Calculated properties

r2SCAN+rVV10 with HSE06 band edges gives selenium substituting for iodine (SeI) in platinum triiodide (PtI$_3$) (space group C2/c) (Wyckoff site 8f, x = 0.14, y = 0.1, z = 0.12) a unpaired electrons (charge 0) of 1 and a unpaired electrons (charge -1) of 0.00.
r2SCAN with HSE06 band edges gives Cl on O's site in orthorhombic LaGaO3 (space group Pnma) (site 4c at -0.01 0.25 0.93) (remark: further charges may be stable) a unpaired electrons (charge +1) of 0.00 and a unpaired electrons (charge 0) of 1.
r2SCAN with HSE06 band edges predicts that a tellurium vacancy (VTe) in F$_2$Sr$_2$Te (space group I4/mmm) (remark: further charges may be stable) has a unpaired electrons (charge +2) of 0.00, a unpaired electrons (charge +1) of 1 and a unpaired electrons (charge 0) of 0.00.
r2SCAN with HSE06 band edges predicts that chlorine substituting for oxygen (ClO) in lithium hexatitanate (Li$_2$Ti$_6$O$_{13}$) (space group C2/m) (atomic position 4i: 0.16, 0, 0.9) (remark: further charges may be stable) has a unpaired electrons (charge +1) of 0.00 and a unpaired electrons (charge 0) of 1.
r2SCAN with HSE06 band edges gives fluorine substituting for oxygen (FO) in Ba$_6$Nb$_4$O$_{18}$Sn (space group R$\bar{3}$m) (Wyck. 18h, x/a = 0.16, y/b = 0.84, z/c = 0.53) (remark: further charges may be stable) a unpaired electrons (charge +1) of 0.00 and a unpaired electrons (charge 0) of 1.
r2SCAN with HSE06 band edges predicts that Li on Hg's site in HgCdO2 (space group C2/m) (remark: The perfect crystal gains by a distortion that a defect or a carrier set off in another calculation, so it is probably unstable at 0 K, and these numbers are for the undistorted form) has a unpaired electrons (charge +2) of 1, a unpaired electrons (charge +1) of 0.00 and a unpaired electrons (charge -1) of 0.00.
r2SCAN with HSE06 band edges predicts that silicon substituting for nitrogen (SiN) in magnesium cyanamide (MgCN$_2$) (space group R$\bar{3}$m) (remark: further charges may be stable) has a unpaired electrons (charge +3) of 0.00, a unpaired electrons (charge +1) of 0.00, a unpaired electrons (charge 0) of 1 and a unpaired electrons (charge -1) of 0.00.
r2SCAN+rVV10 with HSE06 band edges predicts that tellurium substituting for antimony (TeSb) in CuS$_5$Sb$_2$Sc (space group Cmc2$_1$) (4a position with (x, y, z) = (0, 0.41, 0.19)) has a unpaired electrons (charge +1) of 0.00, a unpaired electrons (charge 0) of 1 and a unpaired electrons (charge -1) of 0.00.
r2SCAN with HSE06 band edges predicts that a nitrogen vacancy (VN) in Ca$_4$MgN$_6$Si$_2$ (space group Fddd) (Wyckoff site 16f, x = 0.12, y = 0.49, z = 0.12) has a unpaired electrons (charge +3) of 0.00, a unpaired electrons (charge +2) of 1, a unpaired electrons (charge +1) of 0.00, a unpaired electrons (charge 0) of 1 and a unpaired electrons (charge -1) of 0.00.
r2SCAN+rVV10 with HSE06 band edges gives chlorine substituting for fluorine (ClF) in F$_7$PSn (space group P1) (1a position with (x, y, z) = (0.54, 0.92, 0.87)) a unpaired electrons (charge +2) of 0.00, a unpaired electrons (charge +1) of 1 and a unpaired electrons (charge 0) of 0.00.
r2SCAN with HSE06 band edges gives magnesium substituting for lanthanum (MgLa) in lanthanum zirconate (La$_2$Zr$_2$O$_7$) (space group C2/m) a unpaired electrons (charge +2) of 1, a unpaired electrons (charge +1) of 0.00, a unpaired electrons (charge 0) of 1 and a unpaired electrons (charge -1) of 0.00.
r2SCAN with HSE06 band edges gives nitrogen substituting for sulfur (NS) in stannite CuInS$_4$Zn$_2$ (remark: further charges may be stable) a unpaired electrons (charge 0) of 1 and a unpaired electrons (charge -1) of 0.00.
r2SCAN with HSE06 band edges predicts that the beryllium self-interstitial (Be$_{\mathrm{i}}$) in BeSeO$_3$·H$_2$O (space group P2$_1$2$_1$2$_1$) has a unpaired electrons (charge +2) of 0.00, a unpaired electrons (charge +1) of 1, a unpaired electrons (charge 0) of 0.00, a unpaired electrons (charge -1) of 1 and a unpaired electrons (charge -2) of 0.00.
r2SCAN with HSE06 band edges predicts that Be vacancy in Na2BeSiO4 (space group P21/c) has a unpaired electrons (charge -1) of 1 and a unpaired electrons (charge -2) of 0.00.
r2SCAN with HSE06 band edges gives Zr on La's site in La2Ti2O7 (space group P21) (site 2a at 0.28 0.1 0.61) a unpaired electrons (charge +1) of 0.00 and a unpaired electrons (charge 0) of 1.
r2SCAN+rVV10 with HSE06 band edges gives aluminum substituting for zinc (AlZn) in BiPSr$_2$Zn (space group P2$_1$/m) a unpaired electrons (charge +1) of 0.00 and a unpaired electrons (charge 0) of 1.
r2SCAN with HSE06 band edges predicts that nitrogen substituting for oxygen (NO) in GeHf$_3$O$_8$ (space group I$\bar{4}$2m) (atomic position 8i: 0.21, 0.21, 0.41) has a unpaired electrons (charge +3) of 0.00, a unpaired electrons (charge +2) of 1, a unpaired electrons (charge +1) of 0.00, a unpaired electrons (charge 0) of 1 and a unpaired electrons (charge -1) of 0.00.
r2SCAN with HSE06 band edges predicts that Al on Mg's site in Mg2ZnS3 (space group Cc) (site 4a at 0 0.08 0) has a unpaired electrons (charge +1) of 0.00, a unpaired electrons (charge 0) of 1 and a unpaired electrons (charge -1) of 0.00.
r2SCAN with HSE06 band edges gives potassium substituting for barium (KBa) in As$_2$Ba$_3$O$_{16}$P$_4$ (space group C2/c) (Wyckoff site 8f, x = 0.21, y = 0.07, z = 0.77) (remark: further charges may be stable) a unpaired electrons (charge 0) of 1 and a unpaired electrons (charge -1) of 0.00.
r2SCAN with HSE06 band edges gives La vacancy in LaCuHf2N4 (space group Cmcm) a unpaired electrons (charge -2) of 1 and a unpaired electrons (charge -3) of 0.00.
r2SCAN with HSE06 band edges predicts that fluorine substituting for oxygen (FO) in Ba$_2$Bi$_2$O$_5$ (space group P2$_1$/c) (Wyckoff position 4e at (0.31, 0.73, 0.96)) has a unpaired electrons (charge +1) of 0.00, a unpaired electrons (charge 0) of 1 and a unpaired electrons (charge -1) of 0.00.
r2SCAN with HSE06 band edges predicts that Al vacancy in YAl7N8 (space group Cm) (site 4b at 0.35 0.25 0.18) (remark: further charges may be stable) has a unpaired electrons (charge +1) of 2, a unpaired electrons (charge 0) of 1, a unpaired electrons (charge -1) of 0.00, a unpaired electrons (charge -2) of 1 and a unpaired electrons (charge -3) of 0.00.
r2SCAN+rVV10 with HSE06 band edges gives selenium substituting for chlorine (SeCl) in Be$_2$Cl$_6$Te$_7$ (space group Pnnm) (Wyck. 8h, x/a = 0.14, y/b = 0.15, z/c = 0.15) a unpaired electrons (charge +1) of 0.00, a unpaired electrons (charge 0) of 1 and a unpaired electrons (charge -1) of 0.00.
r2SCAN+rVV10 with HSE06 band edges gives interstitial Se in HgZn2Se3 (space group Cc) a unpaired electrons (charge +2) of 0.00, a unpaired electrons (charge +1) of 1 and a unpaired electrons (charge 0) of 0.00.
r2SCAN with HSE06 band edges gives hydrogen at an interstitial site (H$_{\mathrm{i}}$) in B$_2$O$_4$Pd (space group I$\bar{4}$2d) a unpaired electrons (charge +1) of 0.00 and a unpaired electrons (charge 0) of 1.
r2SCAN with HSE06 band edges predicts that interstitial Sn in Mg2SnS4 (space group Pnma) (remark: further charges may be stable) has a unpaired electrons (charge +4) of 0.00, a unpaired electrons (charge +3) of 1, a unpaired electrons (charge +2) of 0.00 and a unpaired electrons (charge 0) of 0.00.
r2SCAN with HSE06 band edges gives silicon substituting for nitrogen (Si$_{\mathrm{N}}$) in Ba$_2$N$_3$V (space group Cmce) (Wyckoff site 8f, x = 0, y = 0.1, z = 0.37) a unpaired electrons (charge +3) of 0.00, a unpaired electrons (charge +2) of 1, a unpaired electrons (charge +1) of 2, a unpaired electrons (charge 0) of 1 and a unpaired electrons (charge -1) of 0.00.
r2SCAN+rVV10 with HSE06 band edges gives interstitial Sb in Ga2SbAs (space group I-42d) a unpaired electrons (charge +1) of 0.00, a unpaired electrons (charge 0) of 1 and a unpaired electrons (charge -1) of 0.00.
r2SCAN with HSE06 band edges predicts that nitrogen substituting for oxygen (NO) in rhombohedral lanthanum oxyfluoride has a unpaired electrons (charge +3) of 2, a unpaired electrons (charge +2) of 1, a unpaired electrons (charge +1) of 0.00, a unpaired electrons (charge 0) of 1 and a unpaired electrons (charge -1) of 0.00.
r2SCAN+rVV10 with HSE06 band edges gives an antimony vacancy (VSb) in Ga$_4$Sb$_2$SeSn (space group I$\bar{4}$2m) a unpaired electrons (charge -1) of 0.00, a unpaired electrons (charge -2) of 1 and a unpaired electrons (charge -3) of 0.00.
r2SCAN+rVV10 with HSE06 band edges gives nitrogen substituting for selenium (NSe) in ordered MoSe$_{1.5}$S$_{0.5}$ (space group P3m1) (1b position, fractional coordinates 1/3, 2/3, 0.87) a unpaired electrons (charge 0) of 1 and a unpaired electrons (charge -1) of 0.00.
r2SCAN+rVV10 with HSE06 band edges predicts that barium substituting for cesium (BaCs) in Cs$_2$Ni$_3$S$_4$ (space group P6$_3$/mmc) (remark: further charges may be stable) has a unpaired electrons (charge +1) of 0.00 and a unpaired electrons (charge 0) of 1.